Calculated properties

Ca2Rh3Sb [R-3m]; r2SCAN meta-GGA; bandgap calculated with spin–orbit coupling (SOC): 0.00 eV